Computed values

Crystal; Symmetry; System; Theory; Remark; Result
BCoRe; No. 62; at the r2SCAN equilibrium geometry, lattice constants ordered b < a < c; r2SCAN + Boltzmann transport with a constant mean free path; not checked against measurements; "transverse ordinary magnetoresistance Δρ/ρ0 (three-axis mean, B × mean free path = 100 T·nm) 1.6 %; transverse ordinary magnetoresistance Δρ/ρ0 (three-axis mean, B × mean free path = 1000 T·nm) 45 %; longitudinal orbital MR (three-axis average, field × mean free path = 100 T nm) 0.67 %; longitudinal orbital MR (three-axis average, field × mean free path = 1000 T nm) 11 %"
Si(001)–SiO2 interface model 3; -; "O atom (bonded to 2 Si at 1.61 to 1.62 Å with an angle of 139°; 3.8 Å from the defect's centre; 3.0 Å into the amorphous SiO2 from the interface) at a Si dangling bond (backed by three Si, a centre of the Pb family) with added Cl (charge 0; 0.2 Å into the Si from the interface) in a stack"; PBEsol ΔSCF on HSE06 geometries; "atoms' shifts narrowly missed their lab check; one small model of the interface"; "O 1s CLS vs. mean BE inside defect-free a-SiO2 -0.28 eV; O 1s initial-state shift with respect to the average binding energy in the interior of the amorphous SiO2 without the defect -0.16 eV; O 1s CLS, screening part (ref. mean line inside defect-free a-SiO2) -0.12 eV"
gas-phase silylation Co(acac)2 + SiH4 → Co(SiH3)(acac) + Hacac; -; Hacac: acetylacetone (enol), acac: acetylacetonate; transition-state theory with Eckart tunneling on ωB97M-V//ωB97X-D3(BJ); not checked against measurements; "log₁₀ of the second-order rate constant (cm³ molecule⁻¹ s⁻¹) in the infinite-pressure limit at 100 °C -35.2; log₁₀ of the second-order rate constant (cm³ molecule⁻¹ s⁻¹) in the infinite-pressure limit at 200 °C -30.3; log₁₀ of the second-order rate constant (cm³ molecule⁻¹ s⁻¹) in the infinite-pressure limit at 300 °C -27.1; log₁₀ of the second-order rate constant (cm³ molecule⁻¹ s⁻¹) in the infinite-pressure limit at 400 °C -24.9"
vanadium trialuminide (Al3V); No. 139; Al-rich by 0.2 at.%, D0_22 phase; RPBE + dilute-defect thermodynamics; "the same calculation in r2SCAN missed its lab check on diffusion in compounds; a lower path may exist; uses lower magnetic states in which it wasn't relaxed"; in-plane (⟂ c) effective diffusion activation energy at 300 °C, divacancy mechanism, including formation and migration terms 3.72 eV
unimolecular decomposition of SiH3(NCO)(g) to SiH2(NCO)(g) and H(g); -; -; B2GP-PLYP-D3(BJ)//ωB97X-D3(BJ); not checked against measurements; bond dissociation energy (BDE) at 0 K 3.83 eV
bare Cu(111); -; "reaction RuO4 → RuO3* + O* at a full inhibitor layer of hexafluoroacetylacetone (enol) (bound by Hhfac → C5HO2F6* + ½ H2; 2.7 per nm²), 1.48 nm² cell, gas at 10 Pa"; transition-state theory on optB88-vdW//r2SCAN+rVV10; "not checked against measurements; an unconfirmed saddle; the inhibitors move aside, over an unknown barrier; with estimated vibrations"; "activation energy of the reaction from the adsorbed state, from the local Arrhenius slope at 250 °C 1.10 eV; log10 of the first-order rate constant for reaction of the adsorbed species, in s⁻¹, at 250 °C 2.6; log10 of the rate constant of the reverse reaction in s⁻¹ at 250 °C 10.9; log10(r_fwd / s⁻¹) per site at 250 °C, reverse reaction neglected 2.6"
the aqueous cleavage of the Si-O bond of SiF3-OSi(OH)2F (a cluster model of SiO2) by HF2⁻; -; 3 further explicit waters, etchant at 1 mol/L, associative path; PBE0-D3(BJ)/SMD//B3LYP-D4; "this method missed its lab check; the change with temperature is unreliable"; per-bond log10 TST rate (rate in s⁻¹) for 1 M etchant at T = 80 °C 8.4
α-cristobalite SiO2(101) with 4.9 single silanols per nm²; -; etch step (*O)3SiBr + H2O(g) → (*O)3Si(OH) + HBr(g) (H2O replacing Br), 1.63 nm² cell; rev-vdW-DF2//r2SCAN+rVV10; not checked against measurements; "adsorption energy E_ads before reaction (negative = exothermic) -0.59 eV; ΔE (separated reactants → separated products) -0.23 eV; ΔE (separated reactants → adsorbed products) -0.60 eV; desorption energy of the gas-phase product 0.37 eV"
AlCl3I on the Al-terminated (001) surface of θ-phase CuAl2; -; -; rev-vdW-DF2; some starts fell apart, so it may be short-lived; "shortest Al_ads–Al_surf distance 2.63 Å; nearest-neighbour Cl_ads–Al_surf distance 2.28 Å; nearest-neighbour I_ads–Al_surf distance 2.82 Å; maximum Al–Cl bond distance in the adsorbate 2.52 Å; internal Al-I bond length of the adsorbate 2.72 Å"
scission of chemisorbed W(CH3) into adsorbed W and adsorbed CH3 on tetragonal WSi2(112) terminated by Si; -; -; RPBE//rev-vdW-DF2; this method puts whole depositions too far uphill; ΔEr (each adsorbed species calculated separately) 0.09 eV
LaRu2Si2; No. 139; after r2SCAN structural relaxation; r2SCAN + SOC + Boltzmann transport with a constant relaxation time; "the same calculation in r2SCAN missed its lab check on Hall coefficients for a constant mean free path; so anisotropic that a polycrystal's value can lie far from the mean"; "ordinary low-field Hall coefficient RH for B ∥ a at 295 K (negative for electrons) 3.91 ×10⁻¹⁰ m³/C; low-field ordinary RH (295 K, H ∥ c) 5.59 ×10⁻¹⁰ m³/C; ordinary RH at 295 K (low-field limit, directional average, negative if electron-like) 4.47 ×10⁻¹⁰ m³/C"
non-crystalline silicon oxycarbide containing 9 atom % C but no H (simulation cell Si42C10O64); -; reaction Si-O + HF → Si-F + H-O of one molecule with one Si-O bond, cleavage of one 1.68 Å bond chosen for a low-lying product, between an attacked Si bonded to 3 O and 1 C and a leaving O bridging 2 Si at an angle of 125°; r2SCAN+rVV10; "not checked against measurements; the glass is a bond-switching model"; initial-state energy (molecule next to the bond) referenced to the free gas and the bare glass -0.44 eV
w-aluminum nitride; -; As(N) defect, most stable configuration of each charge state; hybrid DFT (HSE06); "the spin is unsure; not checked against measurements"; "Fermi level above EV at which the stable charge state changes between +2 and +1, for a hydrostatic volume change of -1.5% 0.599 eV; Fermi level above EV at which the stable charge state changes between +2 and +1, for a hydrostatic volume change of +1.5% 0.578 eV; CTL (+2/+1) referenced to the valence band edge, +2% in-plane biaxial strain on (001) 0.341 eV; CTL (+2/+1) from the valence band edge at -1% strain, [100] uniaxial loading, most favourable orientation 0.692 eV; CTL (+2/+1) from the valence band edge at +1% strain, [100] uniaxial loading, most favourable orientation 0.578 eV"
perovskite (SrTiO3)_4 containing 1 substitutional Zn at Sr positions; -; stress-free, space group Pm, pseudocubic axes a ≤ b ≤ c; r2SCAN+rVV10; "not checked against measurements; the cell is polar, so this may be a frozen ferroelectric's response; omits the quantum motion that keeps real SrTiO3 non-polar; includes local shifts around the defects"; polarization P from ionic displacements and formal charges 41.7 μC/cm²
gas-phase dissociative ionization e⁻ + ZrF(NMe2) → Zr(NMe2)⁺ (rearranged) + F + 2 e⁻; -; -; ωB97M-V//ωB97X-D3(BJ); "not checked against measurements; a ground state's spin is unsure"; thermochemical threshold at 0 K 12.34 eV
unimolecular decomposition of AsFBr(g) to AsF(g) and Br(g); -; -; r2SCAN-D4//ωB97X-D3(BJ); not checked against measurements; bond dissociation energy (BDE) at 0 K 2.87 eV